First-principles data

trigonal Ru5Ir2Si2Ge2 (space group P3m1); PET-OMat-S (machine-learned potential); min. optical phonon freq. at Γ (imag. as negative): 51.27 cm-1
triclinic C4H12F4O2S2Sn2 (space group P-1), under 3 GPa pressure; r2SCAN+D3(BJ); min. optical phonon freq. at Γ (imag. as negative): 64.02 cm-1
SrCaSc4O8 (space group Amm2); SevenNet-l3i5 (machine-learned potential); min. optical phonon freq. at Γ (imag. as negative): 83.17 cm-1
monoclinic FrRbK2Cl4 (space group P2/m); GGA-PBEsol; min. optical phonon freq. at Γ (imag. as negative): 37.15 cm-1; average high-frequency dielectric constant: 2.473; photon energy at which the absorption coefficient reaches 10 μm⁻¹: 5.729 eV; 589 nm reflectivity: 6.510 %; refractive index at 589 nm: 1.685; imaginary part of the refractive index at 589 nm: 0.000
InB2NAsP (space group Pm); SevenNet-0 (machine-learned potential); min. optical phonon freq. at Γ (imag. as negative): 67.65 cm-1
tetragonal Ta2Ti2BiSb (space group I4mm); PET-MAD-S 1.6 (machine-learned potential); min. optical phonon freq. at Γ (imag. as negative): 64.84 cm-1
rhombohedral BaNiS2O8 (space group R-3); SevenNet-0 (machine-learned potential); min. optical phonon freq. at Γ (imag. as negative): 75.64 cm-1
triclinic C6H12N2S4 (space group P-1), under 4 GPa pressure; MACE-MPA-0+D3(BJ) (machine-learned potential); min. optical phonon freq. at Γ (imag. as negative): 50.04 cm-1
InN; LDA; min. optical phonon freq. at Γ (imag. as negative): 78.87 cm-1
tetragonal BaAl4 (space group I4/mmm), +0.75% (001) biaxial strain; GGA-PBEsol; min. optical phonon freq. at Γ (imag. as negative): 73.91 cm-1
tetragonal MgAu4As2 (space group P4_2/mnm); MACE-MPA-0 (machine-learned potential); min. optical phonon freq. at Γ (imag. as negative): -73.55 cm-1
rhombohedral Sr3Ta2O8 (space group R-3m); SevenNet-0 (machine-learned potential); min. optical phonon freq. at Γ (imag. as negative): -102.0 cm-1
tetragonal Sc4Pd3Zn (space group P4/mmm); MACE-MPA-0 (machine-learned potential); min. optical phonon freq. at Γ (imag. as negative): 60.36 cm-1
WS2, 2D sheet; r²SCAN; min. optical phonon freq. at Γ (imag. as negative): 294.8 cm-1
AuGa2 (space group Fm-3m); GGA-PBEsol; min. optical phonon freq. at Γ (imag. as negative): 143.9 cm-1
trigonal Rb2LiCrH6 (space group P-3m1); GGA-PBEsol; min. optical phonon freq. at Γ (imag. as negative): 54.80 cm-1